Simulation summary

Q: What does PBEsol ΔSCF on r²SCAN+rVV10 geometries give for a C atom (in C4H13N2OSn; bonded to 3 H and N; one of 4 alike) of the adsorbed product of the step O-Sn(NMe2)3* + H2O → O-Sn(NMe2)2(OH)* + HNMe2 (earlier: Sn(NMe2)4 binds at O-H and loses NMe2 as HNMe2) on α-cristobalite SiO2(101) slab with single (Q3) silanols at a coverage of 4.9 nm⁻² (coverage = 0.61/nm2) (remark: its lab check passed, but had no case like this; the product may have lower forms)?
A: The core-level C 1s binding energy (from the vacuum level of the adsorbate-free surface, calibrated to one measured line) is 291.18 eV.